DFT results

In the lab, unstrained ZnTe (F-43m) shows an electron mass of 0.12 m_e (weighted average over directions). We ran optB86b-vdW on ZnTe in F-43m (-3.6% biaxial strain in the (001) plane) and found that its electron effective mass is 0.08 mₑ. We ran mBJ on tetragonal Al2 As1 B1 P2 in I-4m2 and found that its electron effective mass is 0.41 mₑ. We ran PBEsol on antifluorite lithium telluride in Fm-3m (uniaxial strain ε = +2.4% along [111]) and found that its electron effective mass is 0.35 mₑ. We ran optB88-vdW on rocksalt barium sulphide and found that its electron effective mass is 0.43 mₑ.